Simulation summary

With DFT-PBEsol, we obtain for Al2AsSb (P3m1) (remark: doubtful: the gap is so narrow that the bands may be inverted) a me* of 0.10 m_e.
Calculations on Bi2Te3 (R-3m) (-2.25% (0001) biaxial strain) with PET-OMAD-S+D3(BJ) (machine-learned potential) yield a strain energy per atom of 5.015 meV/atom and a mean in-plane normal stress in the tension-positive convention of -1.165 GPa.
With DFT-PBE, we obtain for NaSb (P4/mmm) a theoretical density of 4.552 g/cm^3, an average nearest-neighbor distance of 3.297 Å, an a of 3.297 Å, a cell parameter along the c axis of 4.858 Å and an avg. NN distance at the Sb site (12 neighbors) of 3.343 Å. Experiment gives NaSb (P21/c) a density of 4.03 g/cm³ (X-ray).
Calculations on Zn2As2O7 (C2/m) (at 3 GPa) with DFT-PBE yield an a of 6.641 Å, a cell parameter along the b axis of 8.556 Å, a cell parameter along the c axis of 4.836 Å, a theoretical density of 4.881 g/cm^3, an average nearest-neighbor distance of 1.770 Å and an avg. NN distance at the As site (4 neighbors) of 1.716 Å.